formula  space group  case  theory  remark  result
reaction SiH2SiH2* → 2 SiH2* on Ni-terminated δ-Ni2Si(100) (axes b < a < c) precovered with 13.4 Si per nm²  -  periodic surface cell of 1.05 square nanometres  RPBE//rev-vdW-DF2  not checked against measurements; the surface itself rearranges  reaction energy (each species adsorbed separately) -0.01 eV
HfZrO4  Pc  La on Hf's site next to Y on Hf's site, an ordered alloy, in its lowest form at each charge  HSE06  the pair may not be bound; not checked against measurements  relaxation volume (charge -2, Fermi level at the valence band top) 22.6 Å³; relaxation volume (charge -2, Fermi level at the conduction band bottom) 19.1 Å³; slope of the formation energy with tensile biaxial strain in the (001) plane (charge -2, Fermi level at the valence band top) -379 meV/%; slope of the formation energy with tensile strain under uniaxial stress along [100] (charge -2, Fermi level at the valence band top) -63 meV/%
otherwise uncovered (110) surface of InAs  -  reaction H2(g) + Cl* → H* + HCl(g) (exchange with a surface group; the molecule's H atom bonds to the surface group's Cl atom, and the rest of the molecule stays on the surface) at a surface In atom, H on an adjacent As, 1.57 nm² surface cell  HSE06-D3(BJ)//r2SCAN+rVV10  not checked against measurements  adsorption energy before reaction (negative if bound) -0.14 eV; reaction energy (from the separated reactants to the separated products) 1.25 eV; reaction energy (from the separated reactants to the adsorbed products, before desorption) 0.97 eV; desorption energy of the gaseous product 0.28 eV
α-Al2O3  R-3c, no. 167  pair made of an O vacancy and a F-for-O substitution (V_O–F_O), total spin moment of 0 μB in the -1 charge state and 1 μB in the -2 charge state  HISS  the same atoms are lower as another defect; such values missed their lab check  relaxation energy (charge -1, from the geometry of charge -2) 1.55 eV; Huang Rhys factor (charge -1, from the geometry of charge -2) 26; effective phonon energy (charge -1, along the -1/-2 configuration coordinate) 51 meV; relaxation energy (charge -2, from the geometry of charge -1) 1.49 eV; Huang Rhys factor (charge -2, from the geometry of charge -1) 25; effective phonon energy (charge -2, along the -1/-2 configuration coordinate) 51 meV
diamond-cubic Ge  Fd-3m, no. 227  pair made of N at a substitutional site and Bi at a substitutional site (N_Ge–Bi_Ge), lowest-energy configuration for each charge state  HSE06  -  lowest principal value of the elastic dipole (positive if it expands the crystal) (charge 0) -10.1 eV; middle principal value of the elastic dipole (positive if it expands the crystal) (charge 0) -10.1 eV; highest principal value of the elastic dipole (positive if it expands the crystal) (charge 0) 8.5 eV
the aqueous conversion of [Cd(C2H8N2)(OH)(H2O)2]⁺ (distorted trigonal bipyramidal, singlet, ligand bound by 2 amine N) to [Cd(C2H8N2)(OH)(H2O)]⁺ (tetrahedral, singlet, ligand bound by 2 amine N)  -  balanced by liquid water; ligand, in any protonation state: ethylenediamine  ωB97M-V/SMD//B3LYP-D4 with no outer waters  not checked against measurements  standard Gibbs energy change at 25 °C -2.4 kJ/mol
a 2-atom Fe cluster on Si(111), with one H on each top Si atom  -  lowest form found, including any reaction with the surface  r2SCAN+rVV10  this method missed its lab check; an atom lies within the surface; the lowest form lies wholly beneath the top layer; it reacts with the surface, and a lower structure may well be missing  binding energy per atom against isolated adatoms (positive if bound) 0.08 eV; energy per atom relative to the bulk metal 1.60 eV; binding energy per atom against free atoms (positive if bound) 3.29 eV
Co  Fm-3m, no. 225  tensile axis ∥ [110], all other σij = 0  PBEsol  not checked against measurements; in PBEsol an instability sets in before the peak  engineering tensile strain at the peak stress 8.6 %
SiH3N(CH3)2 on Ni/Si-terminated NiSi(111) + 1.9 Me-amd/nm² precoverage  -  1.54 nm² cell, Me-amd: N,N'-dimethylacetamidinate  optB88-vdW//rev-vdW-DF2  the same calculation in rev-vdW-DF2 missed its lab check on clean surfaces; the layer rearranges into a higher form than its reference, and a lower one may exist; an adsorbed state may be short-lived; the search may have missed a lower arrangement of the layer  adsorption energy (negative if bound) -0.94 eV
Al2O3 on the cation-terminated In0.5Ga0.5As(001) surface  -  Ga dangling bond (backed by two As and one O) with Si in place of the Ga (charge 0; 0.2 Å into the In0.5Ga0.5As from the interface; nearest its centre are Si at 0.0 Å, O at 1.7 Å and As at 2.5 Å) in a stack  PBEsol on HSE06 geometries  atoms' shifts narrowly missed their lab check; one small model of the interface; the alloy is an ordered stand-in  initial-state O 1s binding-energy shift caused by the defect (mean over 2 atoms 3.7 Å from the defect's centre) 0.10 eV; initial-state In 3d binding-energy shift caused by the defect (one atom 3.8 Å from the defect's centre) 0.22 eV; initial-state Al 2p binding-energy shift caused by the defect (one atom 3.9 Å from the defect's centre) 0.05 eV; initial-state In 3d binding-energy shift caused by the defect (one atom 4.0 Å from the defect's centre) 0.01 eV; initial-state O 1s binding-energy shift caused by the defect (one atom 4.2 Å from the defect's centre) 0.02 eV; initial-state Ga 2p binding-energy shift caused by the defect (one atom 4.2 Å from the defect's centre) -0.01 eV
self-trapped holes (a peroxide at charge +2) in amorphous In-Ga-Zn oxide (In:Ga:Zn = 5:1:3)  -  mean value for sites at the upper edge of the valence band  r2SCAN  a learned potential made the glass; not checked against measurements, and a related check on crystals missed  transition level above valence band (+2/0) -0.08 eV
interstitial Si near the interface of Si4O5N2 on Si(001)  -  1.2 Å into the Si from interface 1, bonded to 1 N + 1 O + 1 Si at charge +2, bonded to 1 N + 3 Si at charge 0  HSE06  one site in one model; a metastable level; this method missed its lab check  transition level above valence band of amorphous Si4O5N2 (+1/0) 2.80 eV; transition level below conduction band of amorphous Si4O5N2 (+1/0) 3.20 eV
wurtzite GaN  -  pair made of a S-for-N substitution and a Ca-for-Ga substitution (S_N–Ca_Ga), charge +1, spin 1/2, about Cs symmetry, nucleus: Ga with 4 N at 1.93 to 1.95 Å, 4.64 Å from the atom with the most spin, mean of 2 alike  DD-PBE0 on HSE06 geometries  -  quadrupole coupling eQVzz/h of ⁶⁹Ga -5.12 MHz; net spin on the atom (in its Voronoi cell) 0.004 electrons
a-SiO2 terminated by OH at an areal density of 4.1 nm⁻²  -  band of the O-H stretch of hydrogen-bonded OH bonded to Si (one mode per cell) at the reacting site before the step O-H* + O-Hf(OMe)3* → (O)2Hf(OMe)2* + MeOH (earlier: Hf(OMe)4 monomer binds at O-H and loses OMe as MeOH), slab model with a cell area of 1.5 nm²  r2SCAN+rVV10  one small patch, and a learned potential made the glass  mean length of the stretching bonds 0.987 Å; Cartesian force constant between the bond's two atoms (along the bond) 37.5 eV/Å²; hydrogen-bond length from H to O 1.67 Å
Ti/Ir(111) (single adatom, 3% biaxial tensile strain)  -  -  PBEsol  the same calculation in r2SCAN+rVV10 missed its lab check on metal adatoms  adsorption energy from the free atom (negative if bound) -7.518 eV
a-In-Zn-O (cation ratio In:Zn = 1:2)  -  O atom (bonded to 1 In and 3 Zn; 3.24 Å from the defect) at interstitial H (charge -1; as H on metal; nearest metals Zn at 1.8 Å, In at 1.9 Å, In at 2.3 Å, Zn at 2.8 Å and Zn at 3.2 Å)  LAK on r2SCAN geometries  such values missed their lab check; a learned potential made the glass; usually not the lowest form at this charge; includes a lasting rearrangement of the glass  quadrupole coupling C_Q of ¹⁷O -1.25 MHz
hydroxylated monoclinic HfO2(-111) with terminal and bridging OH densities of 2.3 and 2.3 nm⁻² respectively  -  band of the bend of OH bonded to two Hf (the lower in wavenumber of 2 such; 2 modes per cell) at the reacting site before the step O-H* + ZrCl4 → O-ZrCl3* + HCl, slab model with a cell area of 1.3 nm²  rev-vdW-DF2  such values missed their lab check in r2SCAN+rVV10  harmonic wavenumber (intensity-weighted mean) 939 cm-1
non-crystalline In–Ga–Zn oxide with [In]:[Ga]:[Zn] = 1:3:6  -  Ga atom (bonded to 4 O; 3.95 Å from the defect) at interstitial H (charge +1; as a hydroxyl; nearest metals Zn at 2.5 Å, Zn at 2.5 Å, Zn at 2.6 Å, Ga at 3.1 Å and In at 3.6 Å)  HSE06 on r2SCAN geometries  such values missed their lab check; a learned potential made the glass; includes a lasting rearrangement of the glass  quadrupole coupling C_Q of ⁷¹Ga 15.8 MHz
EtOH adsorbed on AlN(10-10), with one OH on each top Al and one H on each top N  -  undissociated, 1.08 molecules/nm²  r2SCAN+rVV10  the surface is metastable, as it has a lower form  net Bader charge on the adsorbate -0.01 e; vacuum level shift on adsorption -0.23 eV
reaction cyclo[CCH2CHCHCHCH2CH2CH]* → cyclo[CCHCH2CH2CHCHCHCH]* + H* on Al/Cu-terminated θ-CuAl2(101)  -  -  optB88-vdW//rev-vdW-DF2  the same calculation in rev-vdW-DF2 missed its lab check  activation barrier from the adsorbed reactant 1.18 eV
wurtzite BeO  -  O vacancy (V_O), total spin moment of 0 μB in the 0 charge state and 1 μB in the -1 charge state  HSE06  one charge is never the lowest (negative U); such values missed their lab check  emission width at 0 K (hole capture at charge -1) 0.90 eV
a-In-Zn-O (cation ratio In:Zn = 2:1)  -  O atom (bonded to 2 In and 2 Zn; 2.99 Å from the defect) at two interstitial H from a split H2 (charge 0; as one H on metal and a hydroxyl; the metals nearest to either H are Zn at 1.6 Å, Zn at 1.7 Å, In at 2.6 Å, Zn at 2.6 Å and In at 2.6 Å)  HSE06 on r2SCAN geometries  such values missed their lab check; a learned potential made the glass  quadrupole coupling C_Q of ¹⁷O 1.91 MHz
gaseous Ti(CH2tBu)Cl3  -  name: trichloro(neopentyl)titanium  ωB97X-D3(BJ)  -  zero-point energy 4.187 eV
a-Ga-Zn-O (cation ratio Ga:Zn = 1:1)  -  O atom (bonded to 1 Ga and 2 Zn; 3.62 Å from the defect) at interstitial H (charge -1; as H on metal; nearest metals Zn at 1.7 Å, Zn at 1.8 Å, Zn at 2.3 Å, Zn at 2.4 Å and Zn at 2.7 Å)  HSE06 on r2SCAN geometries  such values missed their lab check; a learned potential made the glass; usually not the lowest form at this charge; includes a lasting rearrangement of the glass  quadrupole coupling C_Q of ¹⁷O 4.95 MHz